First-principles data

Q: What does HSE06 ΔSCF give for an N atom (bonded to 2 Si at 1.68 to 1.72 Å and 1 Al at 1.86 Å; bonded to the added Al; 2.9 Å into the amorphous Si3N4 from the interface) at a Si dangling bond (backed by three N) with Al in place of the Si (charge -1; spin moment 1 μB; 2.1 Å into the amorphous Si3N4 from the interface) in a stack of SiO<sub>2</sub> film on Si<sub>3</sub>N<sub>4</sub> (remark: atoms' shifts narrowly missed their lab check; one small model of the interface; the mean of any spin-split line)?
A: The core-level shift (CLS) of N 1s from its mean binding energy inside the pristine (defect-free) amorphous Si<sub>3</sub>N<sub>4</sub> is -1.74 eV.

Task: estimate the r²SCAN ΔSCF on HSE06 geometries result for an N atom (bonded to 2 Al at 1.84 to 1.96 Å and 2 Ga at 1.90 to 1.91 Å; 4.6 Å from the defect's centre; 1.3 Å into the Al0.25Ga0.75N from the interface at the N face (000-1) of Al0.25Ga0.75N) at an N vacancy (charge +2; spin moment 1 μB; 5.8 Å into the Al0.25Ga0.75N from the interface at the N face (000-1) of Al0.25Ga0.75N) in a stack of Si<sub>3</sub>N<sub>4</sub>/Al<sub>0.25</sub>Ga<sub>0.75</sub>N (polar faces) (remark: atoms' shifts narrowly missed their lab check; one small model of the interface; the mean of any spin-split line).
Answer: defect-induced shift in the N 1s binding energy of the same atom 1.52 eV

Task: estimate the HSE06 ΔSCF on r²SCAN+rVV10 geometries result for an N atom (in C4H10N; bonded to 2 C, and to Ge of the surface) of the adsorbed product of the step SiH2(NEt2)2 → SiH2(NEt2)* + NEt2* on Ge(100)-p(2×2) (clean, buckled dimers) (coverage = 0.78/nm2) (remark: not checked against measurements; the product may have lower forms).
Answer: N 1s core-level BE shift referenced to N bonded to 2 C and Si in the isolated BDEAS precursor -1.14 eV

Q: What does HSE06 ΔSCF give for an N atom (bonded to 1 Al at 1.87 Å and 3 Ga at 1.93 to 1.99 Å; 3.3 Å from the defect's centre; 1.1 Å into the Al0.25Ga0.75N from the interface at the Ga face (0001) of GaN) at an N vacancy (charge -1; 1.6 Å into the GaN from the interface at the Ga face (0001) of GaN) in a stack of epitaxial Al<sub>0.25</sub>Ga<sub>0.75</sub>N on GaN(0001) with no misfit strain relaxation (remark: atoms' shifts narrowly missed their lab check; one small model of the interface; the alloy is an ordered stand-in)?
A: The defect-induced shift in the N 1s binding energy of the same atom is -0.75 eV.

Task: estimate the r²SCAN ΔSCF on r²SCAN+rVV10 geometries result for an N atom (in C2H6N; bonded to 2 C, and to Hf of the surface) of the adsorbed product of the step HfCp(NMe2)3 → Hf(C5H5)(NMe2)2* + NMe2* on bare monoclinic HfO2(-111) (coverage 0.76 per nm²) (remark: not checked against measurements; the product may have lower forms).
Answer: N 1s core-level shift (CLS) vs. N bonded to 2 C and Hf in gas-phase CpHf(NMe2)3, averaged over 3 such atoms -0.75 eV, N 1s ΔE<sub>i</sub>, initial-state part, relative to N bonded to 2 C and Hf in gaseous HfCp(NMe2)3, averaged over 3 such atoms 0.28 eV and final-state contribution to the N 1s core-level shift vs. N bonded to 2 C and Hf in gas-phase HfCp(NMe2)3, averaged over 3 such atoms -1.03 eV

Task: estimate the HSE06 ΔSCF on r²SCAN+rVV10 geometries result for an N atom (in C9H17N2Zr; bonded to 2 C and Zr; N-C 1.44 to 1.45 Å, N-Zr 2.05 Å) of reacted ZrCp(NMe2)3 (split into C9H17N2Zr (on O) and C2H6N (on Si)) on dried amorphous SiO<sub>2</sub> surface with strained, exposed Si and a free OH density of 1.4 nm⁻² (coverage = 0.69/nm2) (remark: not checked against measurements; one small patch, and a learned potential made the glass; the surface is metastable, as it has a lower form; other products may be lower).
Answer: N 1s core-level binding-energy shift relative to N bonded to 2 C and Zr in gaseous ZrCp(NMe2)3, averaged over 3 such atoms 0.10 eV

Q: What does r²SCAN ΔSCF on r²SCAN+rVV10 geometries give for an N atom (bonded to 2 C and Si; N-C 1.48 Å, N-Si 1.77 Å) of intact adsorbed SiH2(NEt2)2 on Ru(0001), with a full layer of H in fcc hollows (coverage 0.63 per nm²) (remark: not checked against measurements; at best metastable, as a reacted form is lower)?
A: The core-level N 1s binding-energy shift (relative to N bonded to 2 C and Si in gaseous SiH2(NEt2)2, after adding the adsorbate-free surface's work function) is -0.45 eV, the initial-state part of the N 1s shift (relative to N bonded to 2 C and Si in gaseous SiH2(NEt2)2, after adding the adsorbate-free surface's work function) is 2.04 eV and the final-state (screening) part of the N 1s shift (relative to N bonded to 2 C and Si in gaseous SiH2(NEt2)2, after adding the adsorbate-free surface's work function) is -2.49 eV.

Q: What does PBEsol ΔSCF on r²SCAN+rVV10 geometries give for an N atom (in C8H24N4Ta; bonded to 2 C and Ta; accepting an H bond from O; one of 4 alike) of the adsorbed product of the step O-H* + Ta(NMe2)5 → O-Ta(NMe2)4* + HNMe2 on hydroxylated alpha-phase Al<sub>2</sub>O<sub>3</sub> (0001) with 15.3 × 10¹⁴ bridging OH groups per cm² (coverage = 0.73/nm2) (remark: not checked against measurements; the product may have lower forms)?
A: The shift of the N 1s binding energy relative to N bonded to 2 C and Ta in gaseous Ta(NMe2)5, mean over 5 alike atoms is -1.11 eV.

Q: What does PBEsol ΔSCF on r²SCAN+rVV10 geometries give for an N atom (in C8H25HfN4; bonded to H, 2 C and Hf; donating an H bond to N) of reacted Hf(NMe2)4 (turned into C8H25HfN4 (with H from the slab, on F)) on GaN(10-10), with one F on each top Ga and one H on each top N (coverage = 1.01/nm2) (remark: not checked against measurements; other products may be lower)?
A: The N 1s core-electron binding energy shift (ΔCEBE) relative to N coordinated by 2 C and one Hf in the free TDMAH molecule is 2.25 eV.

Q: What does PBEsol ΔSCF on r²SCAN+rVV10 geometries give for an N atom (bonded to 2 C and Zr, and to Zr of the surface; one of 2 alike) of intact adsorbed Zr(NMe2)4 on pristine monoclinic ZrO<sub>2</sub>(-111) (coverage = 0.75/nm2) (remark: not checked against measurements; at best metastable, as a reacted form is lower)?
A: The N 1s core-level shift relative to N bonded to 2 C and Zr in gas-phase Zr(NMe2)4 is -0.21 eV.

Q: What does HSE06 ΔSCF give for an N atom (bonded to 4 Si at 1.75 to 1.93 Å; 2.1 Å from the defect's centre; 4.2 Å into the amorphous Si3N4 from the interface at the N face (000-1) of GaN) at an N vacancy (charge +1; 4.0 Å into the amorphous Si3N4 from the interface at the N face (000-1) of GaN) in a stack of Si<sub>3</sub>N<sub>4</sub>/GaN (polar faces) (remark: atoms' shifts narrowly missed their lab check; one small model of the interface)?
A: The defect-induced shift in the N 1s binding energy of the same atom is 1.94 eV.

Q: What does PBEsol ΔSCF on r²SCAN+rVV10 geometries give for an N atom (in C2H6N; bonded to 2 C, and to Ga of the surface) of reacted SiH(NMe2)3 (split into C4H12N2Si (on Ga and O), H (on Ga) and C2H6N (on Ga)) on bare (010) face of beta-Ga<sub>2</sub>O<sub>3</sub> (coverage = 0.73/nm2) (remark: not checked against measurements; the surface is metastable, as it has a lower form; other products may be lower)?
A: The ΔE<sub>B</sub>(N 1s) relative to gas-phase 3DMAS (N bound to 2 C and Si) is -0.13 eV.

Q: What does r²SCAN ΔSCF on r²SCAN+rVV10 geometries give for an N atom (bonded to 2 H and C, and to Ir of the surface) of intact adsorbed tBuNH2 on bare Ir(111) (coverage 0.98 per nm²) (remark: not checked against measurements)?
A: The core-level N 1s binding-energy shift (relative to N bonded to 2 H and C in gaseous tBuNH2, after adding the adsorbate-free surface's work function) is 0.55 eV, the initial-state part of the N 1s shift (relative to N bonded to 2 H and C in gaseous tBuNH2, after adding the adsorbate-free surface's work function) is 3.68 eV and the final-state (screening) part of the N 1s shift (relative to N bonded to 2 H and C in gaseous tBuNH2, after adding the adsorbate-free surface's work function) is -3.13 eV.

Q: What does HSE06 ΔSCF on r²SCAN geometries give for Si at the Al position complexed with Mg at the Al position (Si<sub>Al</sub>–Mg<sub>Al</sub>) in wurtzite AlN (space group No. 186) (charge 0, atom: N with 1 Si at 1.73 Å, 2 Al at 1.89 to 1.91 Å and 1 Mg at 2.07 Å, 1.7 Å from the defect) (remark: such values missed their lab check)?
A: The E<sub>B</sub>(N 1s) − E<sub>B</sub>(N 1s, perfect crystal) is 0.16 eV.

Task: estimate the HSE06 ΔSCF on r²SCAN+rVV10 geometries result for an N atom (bonded to 2 C and Si, and to Si of the surface; one of 2 alike) of intact adsorbed SiMe2(NMe2)2 on bare β-Si3N4(0001) (coverage 0.67 per nm²) (remark: not checked against measurements; the surface is metastable, as it has a lower form; at best metastable, as a reacted form is lower).
Answer: ΔE<sub>b</sub>(N 1s) vs. N bound to 2 C and one Si in gaseous (CH3)2Si[N(CH3)2]2 2.15 eV